CuGaSSe in Cc, #9 (4 GPa) was studied in PET-OMat-S (machine-learned potential), where its cell volume per atom equals 19.7 Å3/atom.

the hafnium tungsten sulfide HfWS5 in I4mm, #107 (1 GPa) was studied in PBE, where its cell volume per atom equals 34.3 Å3/atom.